Simulation summary

Crystal, Symmetry, System, Functional, Remark, Result
free-standing (001) slab of polar orthorhombic (Pca21) Hf₀.₅Zr₀.₅O₂ with 6 cation layers, -, "polar c axis, alternating Hf/Zr planes, 1 × (F⁻ added to the positive face, O → F on the negative face) per 26 Å² surface cell", HSE06 on r2SCAN+rVV10 geometries, not checked against measurements, "surface energy γ (mean of both faces, relative to the crystal and free HF and H2O at 0 K) 1.0 J m⁻²; total energy referenced to the monoclinic (P21/c) bulk crystal and isolated HF and H₂O at T = 0 K 341.5 meV per cation; parent bulk phase energy with the monoclinic (P21/c) bulk set to zero 67.1 meV per cation; vacuum level difference between the polar faces (positive minus negative) -0.89 eV"
silylation channel of the gas-phase SiH₂Cl₂ + SiHCl₃ reaction leading to SiHCl₂SiCl₃ + H₂, -, -, ωB97M-V//ωB97X-D3(BJ), -, "transmission coefficient κ (Eckart tunneling, highest TS, 100 °C) 3.1; transmission coefficient κ (Eckart tunneling, highest TS, 200 °C) 1.9; transmission coefficient κ (Eckart tunneling, highest TS, 300 °C) 1.5; transmission coefficient κ (Eckart tunneling, highest TS, 400 °C) 1.3"
Cu(C₂H₃N)(H₂O)₃⁺ (aq), -, "tetrahedral, singlet, ligand bound by 1 N; ligand, in any protonation state: acetonitrile", B3LYP-D4/C-PCM with 12 explicit outer waters, -, avg. d(Cu–N_ligand) 1.897 Å; average Cu–OH₂ bond length 2.180 Å; count of donated hydrogen bonds to outer-sphere water 6; number of H-bonds accepted from outer-shell waters 3
OH-terminated amorphous Al₂O₃ (7.2 OH nm⁻²), -, "surface O atom (bonded to H and Al, and to Mo of the adsorbate; 0.5 Å below the adsorbate-free surface's top heavy atom) beside reacted Mo(NMe2)4 (turned into C8H25MoN4 (with H from the slab, on O)), coverage 0.90 × 10¹⁴ cm⁻²", r2SCAN ΔSCF on r2SCAN+rVV10 geometries, "its lab check passed, but had no case like this; one small patch, and a learned potential made the glass; the surface is metastable, as it has a lower form; other products may be lower", "EB(O 1s) (adsorbate-free surface E_vac = 0, calibrated to one experimental line) 536.82 eV; oxygen 1s core-electron binding energy shift (ΔCEBE) from the same level in the substrate 0.79 eV; initial-state contribution to the substrate-referenced oxygen 1s binding-energy shift 0.65 eV; O 1s final-state shift vs. the substrate line 0.14 eV"
Si(100)-(2×1) surface with one OH and one H per dimer (all OH on one side of the dimer row) after substitution of Cl for OH at 3.4 sites/nm², -, "recoil ejection of SiCl from the surface, outward momentum normal to the surface imparted to the entire SiCl moiety, attached via 3 Si–Si bonds with its Si lying 1.95 Å beneath the topmost atom, 1.18 nm² simulation cell, 0 K", r²SCAN, this method missed its lab check on differences between elements' cohesive energies, frozen-geometry removal energy E_rem of neutral SiCl 6.29 eV
N on O's site in amorphous InGaZnO4, -, -, HISS, "a learned potential made the glass; not checked against measurements, and a related check on crystals missed", "SD over sites of the energy of incorporation from ½N₂ into an existing oxygen vacancy (charge 0 before, -1 after, Fermi level at the conduction band edge) 0.47 eV; SD over sites of the energy of incorporation from ½N₂ into an existing oxygen vacancy (charge +2 before, -1 after, Fermi level at the conduction band edge) 0.72 eV"
β-Ga₂O₃, C2/m, "point defect Be_Ga, at the 4i position with 4 O nearest neighbours at 1.85 Å on average", DD-RSH-CAM, this method missed its lab check, max. stable charge state q 3 e; lowest stable charge state -1 e
Na on B's site in free-standing monolayer h-BN, -, -, rev-vdW-DF2, not checked against measurements, E^f[X⁰] with bcc Na and α-B as reference states 6.95 eV
non-crystalline In–Ga–Zn oxide with [In]:[Ga]:[Zn] = 2:2:1, -, "In atom (bonded to 4 O at 2.06 to 2.16 Å), non-defective cell, melt-quench realization 2", r2SCAN with semicore states, "such values missed their lab check, which had only other elements; a learned potential made the glass", C_Q(¹¹⁵In) -328 MHz
MoSi2, I4/mmm, "free-standing 0.59 nm thick (101) film, 6 atomic layers, both faces Si-terminated and cut 0.99 Å above the next Mo layer, with 7.4 H atoms/nm² adsorbed in an ordered layer on the top face, 300 K, current along [1-1-1]", RPBE on rescaled r2SCAN geometries, not checked against measurements, "ballistic conductance normalised to width 2.79 G₀/nm; ballistic Landauer conductance per cross-sectional area G/A 0.362 ×10¹⁵ S/m²; ballistic conductance per unit area relative to bulk 2.49; conductivity ratio σ/σ_bulk assuming equal, constant relaxation times 1.33; G_bal/G_bal,clean along the same crystal direction 0.609"
O-deficient orthorhombic Pca2_1 ZrO₂ with uncompensated vacancies on 3.12% of the O sites, -, "uniform P → −P switching, O through the cation planes via Pbcm, unstressed Zr₃₂O₆₂ cell", r2SCAN+rVV10, -, mean anion travel with respect to the cation sublattice 0.694 Å; path-averaged Z* per anion -2.02 e
intermediate in the aqueous cleavage of the B-O bond of [B(OH)F2-OSiH3]⁻ (a cluster model of borosilicate glass) by water, -, "3 further explicit waters, in pure water, dissociative path; at this point: with the bond broken and nothing in its place", B3LYP-D4/C-PCM, -, r(B–O_leaving) 3.288 Å